Computed values

SevenNet-l3i5 (machine-learned potential) predicts that OsFeSb3As (Pm) has a G_VRH of 44.03 GPa and an E_Hill of 116.8 GPa.

PET-MAD-S 1.6 (machine-learned potential) gives Hf2ZrNb2N5 (I4mm) a G_VRH of 106.1 GPa, an E_Hill of 276.6 GPa, a stiffness matrix element C11 of 406.6 GPa, a stiffness matrix element C12 of 218.5 GPa, a stiffness matrix element C13 of 98.96 GPa and a stiffness matrix element C33 of 472.7 GPa.

PBEsol gives SrCuN (P63/mmc) a G_VRH of 50.34 GPa, an E_Hill of 128.7 GPa, a stiffness matrix element C11 of 174.1 GPa, a stiffness matrix element C12 of 76.86 GPa, a stiffness matrix element C13 of 57.21 GPa and a stiffness matrix element C33 of 146.5 GPa.

EAM (force field) gives monoclinic Mg₃Al₄ (C2/m) (remark: doubtful: it relaxed to a cell whose proportions differ from the given one's by over 8%) a G_VRH of 19.53 GPa and an E_Hill of 52.12 GPa.

SevenNet-0+D3(BJ) (machine-learned potential) predicts that cubic Ge₅SiN₈ (F4̄3m) has a G_VRH of 139.8 GPa, an E_Hill of 355.6 GPa, a stiffness matrix element C11 of 378.4 GPa, a stiffness matrix element C12 of 200.7 GPa, a stiffness matrix element C44 of 189.4 GPa and a Hill-averaged Poisson ratio of 0.272.

PBEsol+U predicts that cubic SnSiO₄ (F4̄3m) has a G_VRH of 22.20 GPa, an E_Hill of 62.41 GPa, a stiffness matrix element C11 of 124.9 GPa, a stiffness matrix element C12 of 102.7 GPa and a stiffness matrix element C44 of 35.16 GPa.

PET-OMat-S (machine-learned potential) gives Sn11Si (Cm) a G_VRH of 20.33 GPa and an E_Hill of 51.35 GPa.

PET-OMAD-S (machine-learned potential) gives ZrVN2 (P-6m2) a G_VRH of 84.05 GPa, an E_Hill of 224.1 GPa, a Hill-averaged Poisson ratio of 0.333, a longitudinal acoustic velocity (polycrystalline average) of 7.561 km s⁻¹, an aggregate shear-wave velocity V_S of 3.781 km s⁻¹ and an elastic-constant Debye temperature T_D of 551.3 K.